Computed values

formula & symmetry & system & method & Bader charge of Zr (mean over 2 atoms 5.0 Å from the defect's centre) [e] \\
\hline
monoclinic O$_{2}$Zr & P2$_{1}$/c & complex of a hafnium substitutional on zirconium and a hafnium substitutional on zirconium, defect charge of 0 & r²SCAN & 2.66 \\